Computed values

tetragonal ordered Zr0.5Ti0.5N [I41/amd], (001) surface plane, thickness t = 6.6 Å by DFT-PBEsol → γ_surf 1.5 J/m^2
tetragonal U2SbN2 [I4/mmm], (100) surface plane, thickness t = 5.7 Å by PET-OMat-S (machine-learned potential) → γ_surf 1.3 J/m^2
tetragonal Sc2FeAl4Ge2 [I4/mmm], (101) surface plane, thickness t = 7.8 Å by rev-vdW-DF2 → γ_surf 1.7 J/m^2
Ti3Cu2 [I4/mmm], (110) surface, 8.7 Å film by PET-OMat-S (machine-learned potential) → γ_surf 1.7 J/m^2
GeSb2Te4 [R-3m], (10-11) surface, 3.7 Å film by DFT-PBEsol → γ_surf 0.4 J/m^2
cubic TiV2Ru [F-43m], (110) surface plane, thickness t = 10.6 Å by r2SCAN+SOC → γ_surf 2.6 J/m^2
orthorhombic ThCrS3 [Pnma], (001) surface plane, thickness t = 5.8 Å by DFT-r2SCAN (remark: not the ground state) → γ_surf 0.7 J/m^2
monoclinic RbCuTe3 [C2/c], (001) surface plane, thickness t = 15.4 Å by DFT-r2SCAN → γ_surf 0.2 J/m^2
TiTa4Mn5 [P4/mmm], (110) surface, 8.5 Å film by DFT-r2SCAN (remark: doubtful) → γ_surf 2.7 J/m^2
hexagonal CaAuP [P63/mmc], (11-20) surface plane, thickness t = 6.3 Å by PET-MAD-S 1.6 (machine-learned potential) → γ_surf 1.0 J/m^2
tetragonal Co4Pt4Ni [I4/mmm], (110) surface plane, thickness t = 11.2 Å by EAM (force field) → γ_surf 2.4 J/m^2
monoclinic Ca3Au4Ge2 [C2/m], (001) surface plane, thickness t = 15.9 Å by SOGGA (remark: doubtful: it includes the strain energy of another functional's geometry) → γ_surf 0.8 J/m^2
tetragonal K2OsO2Cl4 [I4/mmm], (101) surface plane, thickness t = 10.8 Å by DFT (LDA) (remark: doubtful: it includes the strain energy of another functional's geometry) → γ_surf 0.1 J/m^2
CaScCu2Ge2 [P-3m1], (11-20) surface, 8.4 Å film by DFT-HSE06 (remark: doubtful: it includes the strain energy of another functional's geometry) → γ_surf 1.3 J/m^2
tetragonal AgCuIn2Se4 [I-42m], (100) surface plane, thickness t = 14.8 Å by HSEsol (remark: doubtful: it includes the strain energy of another functional's geometry) → γ_surf 0.9 J/m^2
monoclinic Ca2Ni2Ga3 [C2/m], (001) surface plane, thickness t = 12.3 Å by DFT-r2SCAN → γ_surf 1.1 J/m^2
cubic PtCu2Al [F-43m], (110) surface plane, thickness t = 4.2 Å by r2SCAN+SOC (remark: doubtful: it includes the strain energy of another functional's geometry) → γ_surf 1.6 J/m^2
D03 Fe3Ge, (110) surface plane, thickness t = 8.0 Å by r2SCAN+rVV10 (remark: doubtful: it includes the strain energy of another functional's geometry) → γ_surf 2.0 J/m^2
trigonal Ni2CuIn2 [P3m1], (11-20) surface plane, thickness t = 4.2 Å by DFT-HSE06 (remark: doubtful: it includes the strain energy of another functional's geometry) → γ_surf 1.1 J/m^2
CaGa2SiN4 [I-42m], (100) surface, 12.3 Å film by DFT (LDA) (remark: doubtful: it includes the strain energy of another functional's geometry) → γ_surf 2.6 J/m^2
tetragonal PtAuSn4 [P4/mmm], (101) surface plane, thickness t = 11.4 Å by N12 (remark: doubtful: it includes the strain energy of another functional's geometry) → γ_surf 0.5 J/m^2
rhombohedral RbBS2 [R-3c], (11-20) surface plane, thickness t = 7.9 Å by DFT-PBEsol → γ_surf 0.2 J/m^2
rhombohedral Mg2Cd3S4Te [R3m], (11-20) surface plane, thickness t = 8.3 Å by DFT-HSE06 → γ_surf 0.4 J/m^2
cubic MoAl [Fd-3m], (001) surface plane, thickness t = 4.6 Å by TM (remark: doubtful: it includes the strain energy of another functional's geometry) → γ_surf 2.8 J/m^2
monoclinic ordered In0.6Ga0.4As [C2], (100) surface plane, thickness t = 9.4 Å by r2SCAN+D3(BJ) → γ_surf 1.1 J/m^2
InAs [P42/mnm], (001) surface, 6.5 Å film by DFT-HSE06 → γ_surf 0.5 J/m^2 [experimental value: InAs (F-43m): surface energy = 0.43 J/m² (single crystal, (110) face, indentation)]
orthorhombic ordered InP0.2As0.8 [Imm2], (100) surface plane, thickness t = 4.3 Å by MS0 (remark: doubtful: it includes the strain energy of another functional's geometry) → γ_surf 0.5 J/m^2
tetragonal TiNb2Si2 [P4/mbm], (101) surface plane, thickness t = 9.2 Å by DFT-HSE06 (remark: doubtful: it includes the strain energy of another functional's geometry) → γ_surf 2.9 J/m^2
trigonal Zr6CO2 [P-31m], (10-10) surface plane, thickness t = 19.5 Å by DFT-HSE06 (remark: doubtful: it includes the strain energy of another functional's geometry) → γ_surf 1.6 J/m^2
YCu2Zn [Pnma], (100) surface, 10.2 Å film by MACE-MPA-0 (machine-learned potential) → γ_surf 1.3 J/m^2
trigonal Ag8Cu [P-31m], (0001) surface plane, thickness t = 6.9 Å by DFT-r2SCAN → γ_surf 0.9 J/m^2
Cs2PoI6 [Fm-3m], (111) surface, 20.3 Å film by DFT-PBEsol → γ_surf 0.1 J/m^2